First-principles data

r2SCAN+rVV10 run on β1-NiZn (110) surface in P4/mmm, 9.4 Å film finished: E_vac − E_F = 4.57 eV
PBEsol run on monoclinic Ge1 O4 Si1 (010) surface in Pc, 14.1 Å film finished: EA = 5.03 eV
PBEsol run on tetragonal Co1 Sn2 in I4/mcm, point defect V_Sn^0, 24-atom cell finished: average displacement of first-nearest-neighbor atoms away from the defect site = -0.018 Å, maximum host-atom displacement = 0.225 Å
RPBE run on monoclinic Ge1 N8 Si5 in Pm, point defect V_N^0 (site 6 of 8), 28-atom cell, from the pure elements (remark: doubtful: it includes the strain energy of another functional's geometry) finished: formation energy E_f = 5.09 eV
PBE run on AgO in P42/mmc, neutral Ag vacancy, 32-atom cell finished: average displacement of first-nearest-neighbor atoms away from the defect site = 0.241 Å, maximum host-atom displacement = 0.250 Å
PBEsol run on trigonal Cs1 F6 Rb1 Sn1 (11-20) surface in P3m1, 12.4 Å film finished: average nearest-neighbour interatomic distance = 2.182 Å, slab thickness between the outermost nuclei = 11.83 Å, smallest interatomic separation = 1.951 Å
PBEsol run on monoclinic O6 Te1 W1 in P2_1 (remark: doubtful) finished: cell parameter along the c axis = 7.408 Å
PET-OMat-S+D3(BJ) (machine-learned potential) run on Al6SbAs5 in P31m, (10-10) surface, 12.2 Å film finished: surface energy σ = 0.86 J m-2
revPBE run on tetragonal Li3 Se1 Te2 Tl1 in P4/mmm finished: compression modulus = 26 GPa
r²SCAN run on hexagonal N1 Zr1 in P6_3/mmc, point defect C_i^0, 36-atom cell finished: density of states within about 0.4 eV of the Fermi energy = 0.260 states/eV per atom
LDA run on tetragonal Co1 Fe1 Ti2 in P4/mmm finished: density of states within about 0.4 eV of the Fermi energy = 0.899 states/eV per atom, highest spin magnetic moment among all atomic sites = 0.000 μB
LDA run on orthorhombic Al1 In1 N2 (010) surface in Pmc2_1, 11.6 Å film (remark: doubtful: it includes the strain energy of another functional's geometry) finished: surface energy σ = 1.71 J m-2
PBEsol run on Sn2ZrGeSi4O16 in Fmmm finished: enthalpy of formation = -2.28 eV/atom
PBE run on cubic Mg1 O4 Zn3 in P-43m finished: Voigt–Reuss–Hill shear modulus = 41.97 GPa, Young's modulus (Voigt–Reuss–Hill average) = 113.3 GPa, enthalpy of mixing ΔH_mix from the F-43m end members ZnO and MgO = -9.416 meV/atom
HSEsol run on tetragonal O2 S1 Sc2 in I4/mmm finished: theoretical energy gap = 2.68 eV
PBE run on tetragonal Ag1 H4 Na1 Pd1 in I-4m2 finished: enthalpy of formation = -0.02 eV/atom
r²SCAN run on rhombohedral Ga1 In1 O4 Zn1 (11-20) surface in R3m, 4.9 Å film finished: surface energy σ = 1.35 J m-2
PBE run on galena (PbS), point defect As_S, 1 in 16 finished: ΔE_sub = 1.69 eV
PBE run on trigonal S1 Te1 Zn2 (11-20) surface in P3m1, 6.1 Å film finished: theoretical energy gap = 2.23 eV; vs experimental value: bulk ZnS0.5Te0.5 (alloy): band gap = 2.36 eV
HSE06@PBE run on rhombohedral Ga1 Te1 in R3m (remark: doubtful: the step to a band edge, which was taken from another method's bands, may not hold here) finished: theoretical energy gap = 0.57 eV; vs experimental value: Ga1 Te1 (C2/m): band gap = 1.66 eV (298 K)
TPSS run on trigonal Mo1 Nb2 S8 W1 in P3m1, point defect Ta_Nb (site 1 of 2), 25% Ta (remark: doubtful) finished: density of states within about 0.4 eV of the Fermi energy = 0.339 states/eV per atom
HSE06@PBE run on orthorhombic Ge1 O4 Sn1 (010) surface in Cmmm, 9.8 Å film finished: theoretical direct gap E_g,dir = 2.509 eV
rev-vdW-DF2 run on Ge2SbAuTe5 in P3m1, Cd substituting for Sb, 1 in 4 finished: ΔE_sub = -0.43 eV
r²SCAN run on cubic Al4 Rh1 Ru3 in Im-3m, point defect Al_Rh^0, 32-atom cell (remark: doubtful) finished: density of states within about 0.4 eV of the Fermi energy = 0.591 states/eV per atom